First-principles data

Compound	Space group	System	Functional	Remark	Result
barium-doped HfO₂, monoclinic P21/c polymorph, 3.12% cation-site substitution, 1.56% of O sites vacant as compensation	-	lattice-matched to the polar phase's (001) plane under +2% biaxial strain, own minimum-energy orientation, cation disorder from a single Hf₃₁BaO₆₃ SQS	r2SCAN+rVV10	not checked against measurements	mean strain-clamped static permittivity, electronic plus ionic 17.5; clamped out-of-plane static permittivity, with the long and twofold axes both in the film plane 19.6; tr(ε∞)/3 4.54; ε_min^S (static, smallest principal value) 14.8; second-largest principal static permittivity at constant strain 18.0; greatest principal value of the static relative permittivity tensor at zero strain change 19.7
Sr-doped tetragonal (P42/nmc) Hf₀.₅Zr₀.₅O₂ with Sr on 3.12% of cation sites and compensating vacancies on 1.56% of O sites	-	lattice-matched to the polar phase's (111) plane under 0% biaxial strain, own minimum-energy orientation, cation disorder from a single Zr₁₆Hf₁₅SrO₆₃ SQS	r2SCAN+rVV10	not checked against measurements	shortest pseudocubic lattice parameter 5.083 Å; intermediate axis length of the pseudocubic unit cell 5.083 Å; longest pseudocubic lattice constant 5.194 Å
reduced-density amorphous InGaZnO₄ (ρ = 5.24 g cm⁻³)	-	12 O atoms (those within 4 Å of the defect) at an O vacancy holding one H (charge +1; as H on metal; the missing O was bonded to 1 In, 1 Ga and 1 Zn; nearest metals Ga at 1.5 Å, Zn at 2.4 Å, In at 3.3 Å, Zn at 3.4 Å and Zn at 3.4 Å)	r2SCAN meta-GGA	not checked against measurements; a learned potential made the glass; without the cell's charged background, about 0.2 eV higher per unit of positive charge	site-averaged initial-state O 1s CLBE shift relative to the same sites without the defect 0.08 eV
hydroxylated α-Al₂O₃(0001) with a bridging OH density of 15.3 nm⁻²	-	band of the O-H stretch of OH bonded to two Al (the lower in wavenumber of 2 such; 2 modes per cell) at the reacting site before the step O-H* + Hf(MeCp)2Me(OMe) → O-Hf(MeCp)2(OMe)* + CH4, simulation cell of 1.4 nm²	rev-vdW-DF2	-	⟨d⟩ of the stretching bonds 0.972 Å
amorphous oxide with a metal composition of In:Ga:Zn = 10:1:1	-	O atom (bonded to 3 In; 2.94 Å from the defect) at an O vacancy (charge +2; the missing O was bonded to 3 In; nearest metals In at 2.3 Å, In at 2.5 Å, In at 3.0 Å, In at 3.2 Å and In at 3.5 Å)	r2SCAN meta-GGA	such values missed their lab check; a learned potential made the glass	NQCC C_Q for ¹⁷O 5.20 MHz; asymmetry parameter η of the electric field gradient tensor 0.32
monoclinic HfO2(001) on amorphous SiO2	-	O atom (bonded to 1 H at 0.97 Å and 2 Hf at 2.19 Å; bonded to the added H; 0.7 Å into the monoclinic HfO2 from the interface) at an O vacancy with added 2 H (charge +4; 1.6 Å into the monoclinic HfO2 from the interface) in a stack	r2SCAN ΔSCF on HSE06 geometries	atoms' shifts narrowly missed their lab check; one small model of the interface; the passivant doesn't stay bonded at the defect	O 1s core-electron binding energy (CEBE) minus its mean inside the monoclinic HfO₂ without the defect 2.99 eV
a-GaZnO (Ga:Zn = 1:2)	-	O atom (bonded to 1 Ga and 2 Zn; 2.95 Å from the defect) at an O vacancy holding two H (charge +2; as one H on metal and a hydroxyl; the missing O was bonded to 2 Ga and 1 Zn; nearest metals Ga at 1.8 Å, Ga at 1.9 Å, Zn at 2.3 Å, Zn at 2.7 Å and Zn at 3.6 Å)	r2SCAN meta-GGA	not checked against measurements; a learned potential made the glass; without the cell's charged background, about 0.2 eV higher per unit of positive charge; with the core hole its sign may differ	O 1s XPS binding energy shift (initial-state approximation) referenced to the mean of all O sites in the defect-free film -0.32 eV; initial-state O 1s core-level binding energy shift relative to the same atom in the defect-free structure 0.21 eV
interstitial H in amorphous Ga-Zn oxide (Ga:Zn = 1:5)	-	150-atom sample no. 5, Fermi level at the conduction band minimum, against ½H2	r2SCAN meta-GGA	a learned potential made the glass; not checked against measurements	defect formation energy at the lowest-energy site, q = +1 -1.03 eV; energy of formation at the most favourable site (charge -1, only the hydride included at -1) 0.70 eV
IrSi(011) surface reaction SiI₂OC(CH₃)(CHC(CH₃)(O)) → SiIOC(CH₃)(CHC(CH₃)(O)) + I (all species adsorbed, Si termination, axes b < a < c)	-	-	optB88-vdW//rev-vdW-DF2	the same calculation in rev-vdW-DF2 missed its lab check	forward activation barrier from the adsorbed reactant 0.17 eV
face-centred cubic Rh(111) / F / face-centred cubic Rh(111) stack with F at 3.6 × 10¹⁴ cm⁻²	-	aligned leads with parallel close-packed rows, layers given bottom to top	r2SCAN meta-GGA	this method missed its lab check; an idealized interface; it has moments that may be an artifact	minimum work of separation 2.95 J m⁻²
the reaction MoCl* + H* → Mo* + HCl* on Mo/N-terminated β-Mo2N(001)	-	-	harmonic transition-state theory on r2SCAN+rVV10//rev-vdW-DF2	the same calculation in rev-vdW-DF2 missed its lab check on barriers	200 °C forward rate constant per site at unit coverages, log10(k/s⁻¹) -18.4; 300 °C forward rate constant per site at unit coverages, log10(k/s⁻¹) -12.9; 400 °C forward rate constant per site at unit coverages, log10(k/s⁻¹) -9.1; log10(k_rev/s⁻¹) at 300 °C, per site at unit coverages 9.4
Dy₂O₃	Ia3̄, No. 206	W interstitial	G0W0@r2SCAN + r2SCAN relaxation energies	a lower state may be missing; spin-orbit coupling matters here, and is left out; less sure for a partly filled d or f shell; an unsure finite-size correction; the host's gap may be too narrow; not converged with the cell's size; not checked against measurements	(5+/6+) level relative to the valence band maximum 1.62 eV
adsorbed tantalum cluster of 4 atoms on clean AlN(101̄0)	-	putative global minimum, unreacted with the surface	DFT (PBEsol)	the same calculation in r2SCAN+rVV10 missed its lab check; the flat form isn't level	ΔE per atom relative to bulk metal 2.17 eV; Eb/n relative to isolated gas-phase atoms (positive = bound) 6.76 eV
amorphous HfO₂ surface with an OH density of 6.7 nm⁻²	-	reaction [C2H3O2]* + HfCp(NMe2)3 → NMe2* + [C2H3O2]Hf(C5H5)(NMe2)2* (HfCp(NMe2)3 = (cyclopentadienyl)tris(dimethylamido)hafnium) at a full inhibitor layer of acetic acid (bound by AcOH + OH* → C2H3O2* + H2O; 6.7 per nm²), less one molecule per cell,, supercell area of 1.19 nm²	ωB97M-V//r2SCAN+rVV10	not checked against measurements; one patch of a glass that a learned potential made	ETS relative to the separated reactants 1.41 eV; energy barrier with respect to the adsorbed state 2.31 eV; final-state energy with products adsorbed, relative to reactants at infinite separation 0.79 eV
layered hexagonal phase of GaN with hafnium on 12.5% of the cation sites and a compensating cation-vacancy concentration of 4.17% of those sites, constrained to stay flat	-	fully relaxed, single Ga₄₀Hf₆N₄₈ SQS	DFT (PBEsol)	not checked against measurements	lattice constant a 3.358 Å; cell length c 4.697 Å
the gas-phase dissociation Y(SiH3)Cl2 → Y(SiH3)Cl + Cl	-	-	B2GP-PLYP-D3(BJ)//ωB97X-D3(BJ)	not checked against measurements	dissociation energy at 0 K 5.30 eV
amorphous In-Ga oxide (In:Ga = 3:1)	-	O atom (bonded to 2 In and 1 Ga; 2.78 Å from the defect) at interstitial H (charge +1; as a hydroxyl; nearest metals In at 2.4 Å, Ga at 2.6 Å, In at 2.7 Å, In at 2.9 Å and Ga at 3.2 Å)	r2SCAN meta-GGA	such values missed their lab check; a learned potential made the glass	NQCC C_Q for ¹⁷O 5.03 MHz; asymmetry parameter η of the electric field gradient tensor 0.38
gaseous SiMe3Et	-	-	PBE0-D3(BJ)	-	shortest Si-C bond length (center to ligand) 1.876 Å; largest Si-C separation between central Si and a ligand C 1.883 Å; intrinsic atomic orbital charge on the central Si 1.18 e; net Bader charge on the Si center 2.84 e
θ-CuAl₂ symmetric tilt grain boundary (101)[010] with substitutional Si on Cu sites	-	boundary loaded with 1.08 solute atoms per nm²	r2SCAN meta-GGA	not checked against measurements; a lower structure of the clean boundary exists; the solute's site lies off the boundary plane	minimum E_seg with respect to an equivalent bulk CuAl₂ site (negative if bound) 0.08 eV
gaseous Li(allyl)⁻	-	doublet, anion of: (allyl)lithium	ωB97X-D3(BJ)	more diffuse functions might bind the anion more	Hirshfeld charge on Li -0.35 e; Hirshfeld charge on the C3H5 (allyl) ligand -0.64 e; net Hirshfeld spin population at the Li site 0.91; Hirshfeld spin population on the allyl ligand 0.08
H-covered 4H-SiC(0001̄) with bilayer steps, apart from the reacting sites	-	reaction NH3(g) → NH2* + H* (dissociative adsorption) at two neighbouring atoms of a step's edge (bare Si and bare Si), surface supercell of 2.62 nm²	r2SCAN+rVV10	-	Bader charge on the reacting N atom in the transition state -1.37 e; Bader charge on the reacting H atom in the transition state 0.31 e
SiH₃ adlayer on the Si-terminated MoSi₂(112) surface (tetragonal phase)	-	A = 1.24 nm²	optB88-vdW//rev-vdW-DF2	not checked against measurements	average formation energy per adsorbate at a coverage of 7.3 nm⁻², relative to gas-phase SiH₄ and H₂ -0.41 eV; average formation energy per adsorbate at a coverage of 9.7 nm⁻², relative to gas-phase SiH₄ and H₂ -0.12 eV
the reaction Ir(CH2CHCH2)(CO)3* → Ir(CH2CCH2)(CO)3* + H* on Ir(211)	-	-	harmonic transition-state theory on optB88-vdW//rev-vdW-DF2	the same calculation in rev-vdW-DF2 missed its lab check on barriers; it probably has a faster way to split	log10 of the rate constant of the forward reaction in s⁻¹ at 200 °C 13.0; log10 of the rate constant of the forward reaction in s⁻¹ at 300 °C 13.1; log10 of the rate constant of the forward reaction in s⁻¹ at 400 °C 13.1; log10(k_rev/s⁻¹) at 300 °C, per site at unit coverages 2.3; log10 of the reactive sticking coefficient at 300 °C 0.0
gas-phase dissociative electron attachment e⁻ + GaMe2(AsH3) → GaMe(AsH3) + CH3⁻	-	-	r2SCAN-D4//ωB97X-D3(BJ)	not checked against measurements	reaction threshold energy from thermochemistry at 0 K 1.72 eV